DFT results

ZnCuAs in No. 186 was studied in r²SCAN, where its bulk modulus B<sub>0</sub> equals 81 GPa.
Within PET-OMat-S (machine-learned potential), BiYTe in No. 129 is found to have a bulk modulus B<sub>0</sub> of 52 GPa.
Within MACE-MPA-0 (machine-learned potential), BiAuBaS<sub>3</sub> in No. 11 is found to have a bulk modulus B<sub>0</sub> of 45 GPa.
Sb<sub>2</sub>InSn in No. 123 was studied in GGA-PBEsol, where its bulk modulus B<sub>0</sub> equals 59 GPa.
Within PET-MAD-S 1.6 (machine-learned potential), Li2PbF6 in R3 is found to have a bulk modulus B<sub>0</sub> of 32 GPa.
Within PET-OMAD-S (machine-learned potential), Zr7TiSi8 in Cm is found to have a bulk modulus B<sub>0</sub> of 136 GPa.
ZnCdCaSi<sub>2</sub> in No. 119 was studied in MACE-MPA-0 (machine-learned potential), where its bulk modulus B<sub>0</sub> equals 57 GPa.
CrVF6 in R-3 was studied in PET-OMat-S (machine-learned potential), where its bulk modulus B<sub>0</sub> equals 27 GPa.
Within MACE-MPA-0 (machine-learned potential), TiNb<sub>2</sub>Pb<sub>3</sub>O<sub>9</sub> in No. 164 is found to have a bulk modulus B<sub>0</sub> of 164 GPa.
Mg3Pt2Cd2 in R-3m (on the lattice of Mg3Pt2In2) was studied in r²SCAN, where its bulk modulus B<sub>0</sub> equals 87 GPa.
NbCsS<sub>2</sub> in No. 187 was studied in PET-OMat-S (machine-learned potential), where its bulk modulus B<sub>0</sub> equals 70 GPa.
Within MACE-MPA-0 (machine-learned potential), Ir8Li3ZnGe4 in I4/mmm is found to have a bulk modulus B<sub>0</sub> of 185 GPa.
Within MACE-MPA-0 (machine-learned potential), Zn<sub>2</sub>SnCdTe<sub>4</sub> in No. 12 is found to have a bulk modulus B<sub>0</sub> of 45 GPa.
NiPd<sub>2</sub>IrSi<sub>4</sub> in No. 6 was studied in MACE-MPA-0 (machine-learned potential), where its bulk modulus B<sub>0</sub> equals 161 GPa.
Within SevenNet-l3i5 (machine-learned potential), Co<sub>7</sub>Ge in No. 225 is found to have a bulk modulus B<sub>0</sub> of 164 GPa.
Mn<sub>2</sub>CoSc<sub>3</sub> in No. 123 was studied in PET-OMat-S (machine-learned potential), where its bulk modulus B<sub>0</sub> equals 57 GPa.
Ga<sub>3</sub>V<sub>2</sub> in No. 2 was studied in PET-MAD-S 1.6 (machine-learned potential), where its bulk modulus B<sub>0</sub> equals 122 GPa.
Within PET-OMat-S+D3(BJ) (machine-learned potential), MnCaF<sub>6</sub> in No. 12 is found to have a bulk modulus B<sub>0</sub> of 19 GPa.
Within DFT-LDA, Fe3TlCd2 in P4/mmm is found to have a bulk modulus B<sub>0</sub> of 122 GPa.
Within PET-OMat-S (machine-learned potential), Pu2Au2In in P4/mbm (remark: not the ground state) is found to have a bulk modulus B<sub>0</sub> of 68 GPa.
ordered In<sub>0.5</sub>Ga<sub>0.5</sub>P<sub>0.5</sub>Sb<sub>0.5</sub> in No. 156 was studied in GGA-PBEsol, where its bulk modulus B<sub>0</sub> equals 58 GPa.
Within r²SCAN, CoZn in Pmmn (on the lattice of PdZn) is found to have a bulk modulus B<sub>0</sub> of 51 GPa.
Mg4Ta2Ni3Pd3 in P4/mmm was studied in PET-OMat-S (machine-learned potential), where its bulk modulus B<sub>0</sub> equals 110 GPa.
Within MACE-MPA-0 (machine-learned potential), Ag<sub>4</sub>Au<sub>4</sub>Ge in No. 139 is found to have a bulk modulus B<sub>0</sub> of 95 GPa.
CaBaPH in No. 186 was studied in GGA-PBEsol, where its bulk modulus B<sub>0</sub> equals 37 GPa.
Within MACE-MPA-0 (machine-learned potential), SrCu3O4 in Cmmm is found to have a bulk modulus B<sub>0</sub> of 74 GPa.
Al<sub>4</sub>Ir<sub>2</sub>Mn in No. 166 was studied in r²SCAN, where its bulk modulus B<sub>0</sub> equals 168 GPa.
AlRh<sub>4</sub>Nb in No. 216 was studied in HSE, where its bulk modulus B<sub>0</sub> equals 239 GPa.
Within r2SCAN+D3(BJ), ScSeF in No. 12 (with the lattice vectors of InSeF) is found to have a bulk modulus B<sub>0</sub> of 20 GPa.
Within r²SCAN, A15 V3Pt in Pm-3n is found to have a bulk modulus B<sub>0</sub> of 236 GPa.
SbP<sub>3</sub>Se<sub>6</sub> in No. 11 was studied in PET-OMat-S+D3(BJ) (machine-learned potential), where its bulk modulus B<sub>0</sub> equals 27 GPa.
Within GGA-PBEsol, Y<sub>2</sub>ZnGeN<sub>4</sub> in No. 121 is found to have a bulk modulus B<sub>0</sub> of 127 GPa.